RPBE gives the (010) surface of Mn6Co5Ga in Cmmm a chlorine adsorption energy calculated with the RPBE functional of -1.475 eV. RPBE predicts that the (0001) Cu₈Mg₃Zr surface in P3m1 (slab: large) has a chlorine adsorption energy calculated with the RPBE functional of -1.48 eV, an energy of adsorption of OH (GGA-RPBE) of -1.00 eV and a RPBE adsorption energy of Cl relative to that of OH of -0.486 eV. RPBE predicts that the (100) cubic MnO₄V₂ surface has a chlorine adsorption energy calculated with the RPBE functional of -1.52 eV. RPBE gives the (100) Ni₄SnZr surface in F4̄3m a chlorine adsorption energy calculated with the RPBE functional of -1.91 eV, an energy of adsorption of OH (GGA-RPBE) of -1.45 eV and a RPBE adsorption energy of Cl relative to that of OH of -0.46 eV.